At the transition-state theory on ωB97M-V//r2SCAN+rVV10 level, bis(ethylcyclopentadienyl)ruthenium adsorbed on a full inhibitor layer of tris(dimethylamino)(methyl)silane (bound by SiMe(NMe2)3 + H* → SiC5H15N2* + C2H7N; 1.4 per nm²), less one molecule per cell, on OH-terminated amorphous SiO2 (4.1 OH nm⁻²) (1.45 nm² cell, gas at 10 Pa) (remark: not checked against measurements; one patch of a glass that a learned potential made; the slab has a lower form; with estimated vibrations) shows a common logarithm of the fraction of sites occupied by the intact molecule at equilibrium at 250 °C, disregarding reactions of -3.2. At the transition-state theory on r2SCAN+rVV10 level, Mo(CO)6 adsorbed on a full inhibitor layer of acetic acid (bound by AcOH + NH2* → C2H3O2* + NH3; 4.3 per nm²) on amorphous Si3N4 with 4.3 NH2 and 4.3 NH per nm² (1.16 nm² cell, gas at 10 Pa) (remark: not checked against measurements; one patch of a glass that a learned potential made; the slab has a lower form; with estimated vibrations) shows a common logarithm of the fraction of sites occupied by the intact molecule at equilibrium at 250 °C, disregarding reactions of -7.4.